Simulation summary

* Bi$_{2}$Mn$_{2}$Se$_{5}$ [P$\bar{3}$m1], transition: Néel: r²SCAN disordered spins, mean field mean-field estimate of T_N from the spin-disordered state 21 K
* CrO [P4$_{2}$/mmc], transition: Néel: r²SCAN disordered spins, mean field mean-field estimate of T_N from the spin-disordered state 1105 K